Simulation summary

At the MS1 level, LaYSe₄ (space group C2/m) (remark: doubtful: the cell and its end members may not have kept one structure) shows a ΔE_mix vs. C2/m LaSe₂ and C2/m YSe₂ of 9.544 meV/atom.